Simulation summary

InSnAu4Sb2Bi4 in Pm / MACE-MPA-0 (machine-learned potential) / K0: 51 GPa
Nb3Ag in Fm-3m / PET-OMAD-S (machine-learned potential) / K0: 167 GPa